{"formula": "ZrN(100) + 1.2 I/nm² (adsorbed on the bare surface)", "case": "surface unit cell of 0.84 nm²", "xc": "r2SCAN+rVV10", "remark": "from a provisional projection", "initial mean ICOHP of intact Zr–N backbonds, surface Zr later bonded to 1 added I [eV]": -3.69, "mean ICOHP of remaining zirconium–nitrogen back bonds after the modification at surface Zr attached to 1 added I [eV]": -3.38}